Simulation summary

orthorhombic FeO4P in Pna2_1; r2SCAN+U; nearest-neighbour P–O distance: 1.53 Å; nearest-neighbour Fe–O distance: 1.86 Å
rhombohedral OY in R-3m; r2SCAN; √⟨u²⟩ per Cartesian component for Y at 298 K: 0.074 Å; √⟨u²⟩ per Cartesian component for O at 298 K: 0.081 Å
monoclinic Ca2MnO6Sb in P2_1/m, temperature: 300 K; r2SCAN+U; frequency at which the normalised accumulated lattice thermal conductivity for 100 nm crystallites reaches 50%: 87 1/cm; frequency at which the normalised accumulated lattice thermal conductivity for 100 nm crystallites reaches 90%: 330 1/cm
monoclinic Ga4MnS8Zn in C2; r2SCAN; c_v at 298 K: 0.474 kJ/(kg K)
trigonal O6Pt2Sr in P-31m; r2SCAN; √⟨u²⟩ per Cartesian component for Sr at 298 K: 0.096 Å; √⟨u²⟩ per Cartesian component for Pt at 298 K: 0.076 Å; √⟨u²⟩ per Cartesian component for O at 298 K: 0.102 Å
scheelite-type AsO4Pr, electron transport; HSE06; thermopower S with 1e+18 carriers/cm³ at 600 K: -715 uV/K; thermopower S with 1e+19 carriers/cm³ at 600 K: -517 uV/K; thermopower S with 1e+20 carriers/cm³ at 600 K: -325 uV/K; thermopower S with 1e+21 carriers/cm³ at 600 K: -150 uV/K
triclinic F6PtRh in P-1, temperature: 300 K; r2SCAN; frequency at which the normalised accumulated lattice thermal conductivity for 100 nm crystallites reaches 50%: 76 1/cm; frequency at which the normalised accumulated lattice thermal conductivity for 100 nm crystallites reaches 90%: 174 1/cm
tetragonal Cu2O4Zn in I4_1/amd; r2SCAN; maximum phonon frequency: 723 1/cm; highest LO phonon frequency at Γ: 707 1/cm; phonon band centre: 372 1/cm; Debye temperature θ_D from the average phonon frequency: 714 K; largest gap in the phonon spectrum: 50 1/cm; zero-point energy: 69.3 meV/atom
beta-B4HgO7; r2SCAN; average on-site IFC (Hg): 85 N/m; average on-site IFC (B): 499 N/m; average on-site IFC (O): 419 N/m
Hg2GeSe4 in I-4; r2SCAN+rVV10 and r2SCAN; highest thickness-shear piezoelectric coupling K²: 4.7 %; thin-film piezo coefficient e31f (max.): 0.41 C/m²; maximum energy harvesting figure of merit: 1.2 GPa
NiRhNbO6 in P42nm; r2SCAN+U and HSE06; elastic stiffness constant C11: 242 GPa; elastic stiffness constant C12: 171 GPa; elastic stiffness constant C13: 154 GPa; elastic stiffness constant C33: 347 GPa; elastic stiffness constant C44: 96.5 GPa; elastic stiffness constant C66: 185 GPa
tetragonal Al2Au2Th in P4/nmm; r2SCAN; nearest-neighbour Au–Al distance: 2.50 Å; nearest-neighbour Th–Al distance: 3.34 Å